DFT results

| crystal | case | functional | remark | result |
|---|---|---|---|---|
| the reaction CH3C(CH2)N* → CH2C(CH2)N* + H* on Al-terminated θ-CuAl2(001) | - | r²SCAN+rVV10//rev-vdW-DF2 | the same calculation in rev-vdW-DF2 missed its lab check; the surface itself rearranges | activation energy from the adsorbed reactant 1.37 eV |
| loss of one H atom from adsorbed CH2NH to the W(110) surface, leaving CHNH* and H* | - | rev-vdW-DF2 | this method missed its lab check | activation energy from the adsorbed reactant 0.30 eV; apparent activation barrier, referenced to the gas-phase reactant -2.52 eV |
| reaction NiCp2* → Ni(cyclo[CCHCHCHCH])(Cp)* + H* on Ni/Si-terminated NiSi(111) precovered with 1.9 (Cp) per nm² | slab cell with a surface area of 1.54 nm² | rev-vdW-DF2 | this method missed its lab check on clean surfaces' barriers | activation energy from the adsorbed reactant 1.04 eV; change in apparent activation energy relative to the clean surface, both measured from the gas phase 0.49 eV |
| elementary step CCO* → C2* + O* on O-covered Ru(0001) with 13.8 preadsorbed O atoms per nm² | slab cell with a surface area of 1.02 nm² | RPBE//rev-vdW-DF2 | - | activation energy from the adsorbed reactant 4.87 eV; Ea,rev (from separately adsorbed products) 0.68 eV; change in apparent activation energy relative to the clean surface, both measured from the gas phase 4.56 eV |
| decomposition of adsorbed SiHOCH(CH2N(CH3)2)(CH3) to adsorbed SiOCH(CH2N(CH3)2)(CH3) and an adsorbed hydrogen atom on the silicon-terminated (111) surface of NiSi2 | - | r²SCAN+rVV10//rev-vdW-DF2 | the same calculation in rev-vdW-DF2 missed its lab check | activation energy from the adsorbed reactant 0.32 eV |
| the reaction CH3C* → CH2C* + H* on Mo(110) | - | rev-vdW-DF2 | this method missed its lab check | activation energy from the adsorbed reactant 0.54 eV |
| reaction Mo((CH3)3CNH)((CH3)3CN)(NH2)* → Mo((CH3)3CN)(NH2)* + (CH3)3CNH* on Mo/N-terminated β-Mo2N(001) | - | rev-vdW-DF2 | this method missed its lab check; the program warned about an electronic state | activation energy from the adsorbed reactant 0.64 eV |
| reaction AlH2(iPr-amd)* → AlH(iPr-amd)* + H* on Co(0001) | iPr-amd: N,N'-diisopropylacetamidinate | optB88-vdW//rev-vdW-DF2 | the same calculation in rev-vdW-DF2 missed its lab check; the top lies below the separated reactants or products | activation energy from the adsorbed reactant 0.04 eV; apparent activation barrier, referenced to the gas-phase reactant -2.10 eV |
| the reaction N2* → 2 N* on Si-terminated hexagonal MoSi2(10-11) | - | r²SCAN+rVV10//rev-vdW-DF2 | the same calculation in rev-vdW-DF2 missed its lab check; the surface itself rearranges | activation energy from the adsorbed reactant 0.71 eV |
| reaction Ti(N(CH3)2)(NH2)(Cp)* → Ti(NH2)(Cp)* + N(CH3)2* on N/Ti-terminated TiN(100) | - | r²SCAN+rVV10//rev-vdW-DF2 | the same calculation in rev-vdW-DF2 missed its lab check | activation energy from the adsorbed reactant 1.45 eV |
| H2* → 2 H* on EtCp-precovered Rh(111) (2.5 EtCp/nm²) | slab cell with a surface area of 1.57 nm² | rev-vdW-DF2 | this method missed its lab check on clean surfaces' barriers; an adsorbed state may be short-lived; it may split as it lands | activation energy from the adsorbed reactant 0.01 eV |
| the reaction Rh(C2H5)(PF3)2* → Rh(PF3)2* + C2H5* on Al/Rh-terminated RhAl(110) | - | r²SCAN+rVV10//rev-vdW-DF2 | the same calculation in rev-vdW-DF2 missed its lab check | activation energy from the adsorbed reactant 0.31 eV |
| MoF(a) → Mo(a) + F(a) dissociation step on the Si-terminated Mo5Si3(110) facet | - | r²SCAN+rVV10//rev-vdW-DF2 | the same calculation in rev-vdW-DF2 missed its lab check | activation energy from the adsorbed reactant 1.46 eV |
| IrSi(011) surface reaction SiIOC(CH3)(CHC(CH3)(O)) → SiOC(CH3)(CHC(CH3)(O)) + I (all species adsorbed, Si termination, axes b < a < c) | - | RPBE//rev-vdW-DF2 | - | activation energy from the adsorbed reactant 0.76 eV |
| the reaction Al(N(CH3)2)3I* → Al(N(CH3)2)2I* + N(CH3)2* on Al/Sc-terminated Al3Sc(111) | - | r²SCAN+rVV10//rev-vdW-DF2 | the same calculation in rev-vdW-DF2 missed its lab check | activation energy from the adsorbed reactant 0.62 eV |
| reaction Ir(acac)(CO)2* → Ir(CO)2* + acac* on Al/Ir-terminated IrAl(110) | acac: acetylacetonate | rev-vdW-DF2 | this method missed its lab check; DFT didn't follow the whole path | activation energy from the adsorbed reactant 0.95 eV; apparent activation barrier, referenced to the gas-phase reactant -1.77 eV |
| splitting of cyclo[CH(O)CH2CH2CHCHCH2CH2CH] into cycloocta-1,5-diene and atomic oxygen on iridium (111) (all species adsorbed) | cod: 1,5-cyclooctadiene | RPBE//rev-vdW-DF2 | - | activation energy from the adsorbed reactant 0.94 eV |
| the reaction cyclo[CH(SiH2)CHCHCHCH]* → cyclo[CH(SiH)CHCHCHCH]* + H* on Si-terminated C49-TiSi2(021) (axes a < c < b) | - | optB88-vdW//rev-vdW-DF2 | the same calculation in rev-vdW-DF2 missed its lab check; the saddle has no imaginary mode on a rigid slab; the surface itself rearranges; the barrier may be too low, as DFT didn't follow the whole path | activation energy from the adsorbed reactant 0.43 eV |